Computed values

1. amorphous HfO2 on amorphous SiO2, Hf atom (bonded to 6 O at 1.97 to 2.63 Å; 5.0 Å into the amorphous HfO2 from the interface) in a stack: HSE06 ΔSCF (remark: atoms' shifts narrowly missed their lab check; one small model of the interface; the frozen core made Hf's shifts 21% too large in test molecules) Hf 4f core-electron binding energy shift (ΔCEBE), with the a-HfO$_{2}$ interior average set to zero -0.31 eV
2. monoclinic HfO2(010) between TiN(001) electrodes with 3.7 more O per nm², Hf atom (bonded to 5 O at 1.94 to 2.14 Å; 2.0 Å from the defect's centre; 3.2 Å into the monoclinic HfO2(010) from the electrode's outer plane) at an O vacancy (2.0 Å into the monoclinic HfO2(010) from the electrode's outer plane) in a stack: PBEsol ΔSCF on r²SCAN geometries (remark: atoms' shifts narrowly missed their lab check; one small model of the interface; includes a wider rearrangement of the stack; atoms move off their sites; the defect has rebonded away from its first site; the shift's zero is unsure by a few tenths of an eV; the frozen core made Hf's shifts 21% too large in test molecules) Hf 4f binding energy shift referenced to the average in defect-free monoclinic HfO$_{2}$(010) at 3–5.5 Å from the metal -0.17 eV, initial-state Hf 4f binding-energy shift with respect to the mean peak position 3–5.5 Å from the metal in monoclinic HfO$_{2}$(010) without the defect -0.17 eV, final-state term of ΔE$_{B}$(Hf 4f) relative to the mean E$_{B}$ at 3–5.5 Å from the metal in defect-free monoclinic HfO$_{2}$(010) 0.00 eV